formula & system & functional & remark & result \\
\hline
cyclo-C(CH$_{2}$CH$_{3}$)CH$_{2}$CH$_{2}$CH$_{2}$CH$_{2}$ adsorbed on Ru(10$\bar{1}$5) & - & optB88-vdW//rev-vdW-DF2 & the same calculation in rev-vdW-DF2 missed its lab check & formation energy relative to CH$_{4}$(g) and H$_{2}$(g) 3.87 eV \\
substitutional fluorine impurity (F_O) in an amorphous oxide of Ga and Zn in the atomic ratio 1:2 & O site with Ga–O = 1.92 Å and Zn–O = 1.96, 1.99, 2.09 Å before defect formation, E$_{F}$ = E$_{CBM}$, chemical potentials from ½F$_{2}$ and ½O$_{2}$ & HISS & a learned potential made the glass; not checked against measurements; one site in one model; includes a lasting rearrangement of the glass & defect formation energy, q = +1 -0.62 eV \\